Calculated properties

hydroxylated (101) face of α-cristobalite SiO2 with 4.9 OH nm⁻² present as single silanols, band of the bend of OH bonded to Si (the lower in wavenumber of 2 such; 2 modes per cell) at the reacting site after the step O-HfCl3* + N2H4 → O-HfCl2(NHNH2)* + HCl (earlier: HfCl4 binds at O-H and loses Cl as HCl), 1.6 nm² cell | r2SCAN+rVV10 (remark: such values missed their lab check in r2SCAN+rVV10; the product may have lower forms; less sure, as it couples to atoms that were held) | harmonic wavenumber of the band's lowest mode: 825 cm-1 | harmonic wavenumber of the band's highest mode: 854 cm-1 | harmonic wavenumber (as seen by a field normal to the surface): 854 cm-1 | harmonic wavenumber (as seen by a field parallel to the surface): 826 cm-1